Within r2SCAN meta-GGA, the point defect Cu_Ir in orthorhombic IrSi (space group No. 62) is found to have a partial charge on copper from Bader analysis of 0.10 e, a local magnetic moment on Cu of 0 μ_B, a relaxation volume of -1.0 Å^3, a d_min(Cu-Si) of 2.43 Å and a d_min(Cu-Ir) of 2.70 Å.
Within r2SCAN on r2SCAN+rVV10 geometries, a surface Cu atom (bonded to 9 Cu, and to Sb of the adsorbate; level with the adsorbate-free surface's top heavy atom) beside reacted SbH3 (split into H2Sb (on Cu) and H (on Cu)) on clean Cu(111) (coverage 1.14 per nm²) (remark: other products may be lower) is found to have a Q_Bader of Cu (ground state) of -0.08 e and a net Bader charge of the core-ionized copper atom, core-hole charge included of 0.43 e.
Cu diffusion via vacancies in cubic Ni3Si (space group No. 221) (on Ni's site, paired with a vacancy of Ni) was studied in r2SCAN meta-GGA, where its Q_Bader(Cu), lowest-energy state equals -0.02 e, its magnetic moment of Cu in the lowest-energy state equals 0 μ_B, its defect-induced volume change upon relaxation, lowest-energy state equals -2.1 Å^3, its shortest Cu-Ni distance in the lowest-energy state equals 2.41 Å and its shortest Cu-Si distance in the lowest-energy state equals 2.46 Å.